DFT results

[PBE+D3(BJ)] monoclinic ordered AlP0.875Sb0.125 (Cm): calculated band gap = 0.78 eV
[DFT (PBEsol)] perovskite CaRuO3, (100)-oriented surface, 11.1 Å thick: surface energy = 1.39 J/m2
[DFT (r2SCAN)] orthorhombic ZnF2 (Pbcn), copper incorporated on the zinc sublattice (CuZn), doped with 25% copper: lattice constant a = 4.638 Å, lattice constant b = 5.564 Å, lattice constant c = 5.245 Å, mean distance from the doped site to its 6 nearest neighbours = 2.029 Å, change in volume per atom = -0.517 %
[DFT (r2SCAN)] orthorhombic Ti2HfCN2 (Imm2), (010)-oriented surface, 6.5 Å thick: density of states within about 0.2 eV of the Fermi level = 0.313 states/eV per atom
[DFT (PBEsol)] orthorhombic Hf2VCN2 (Imm2), (010)-oriented surface, 8.9 Å thick (remark: not the ground state; doubtful): mean distance to the nearest neighbour = 2.101 Å, distance between the film's outermost nuclei = 6.742 Å, shortest distance between two atoms = 1.957 Å
[DFT-LDA] Zr3Ag3Sn2 (P4mm), Al substituting for Sn (next to 8 Ag and 4 Zr), 25% Al: lattice constant a = 4.399 Å, lattice constant c = 7.838 Å, mean distance from the doped site to its 12 nearest neighbours = 2.932 Å, change in volume per atom = -1.806 %
[SevenNet-l3i5 (machine-learned potential)] monoclinic Ni3In2Bi2 (C2/m): volume = 19.7 Å³/atom
[vdW-DF-cx] Ge3Si5 (R3m), C substituting for Ge (site 5 of 6), 1 in 18: calculated widest gap near the Fermi level = 0.296 eV, calculated gap between filled and empty levels = 0.296 eV
[DFT (r2SCAN)] A-type Sc2O3, (0001)-oriented surface, 5.6 Å thick: surface energy = 0.65 J/m2
[PBEsol+D3(BJ)] monoclinic ordered Mg0.25Zn0.25Cd0.25Hg0.25Se (Pm): hole mass (harmonic mean over directions) = 0.597 m_e
[DFT (PBEsol)] rhombohedral ordered Hg0.5Zn0.5Se0.5Te0.5 (R3m), (11-20)-oriented surface, 4.3 Å thick: ionization potential = 5.38 eV
[DFT (PBEsol)] orthorhombic CoAuInBi (Pmn21), (010)-oriented surface, 14.2 Å thick: mean distance to the nearest neighbour = 2.644 Å, distance between the film's outermost nuclei = 14.00 Å, shortest distance between two atoms = 2.597 Å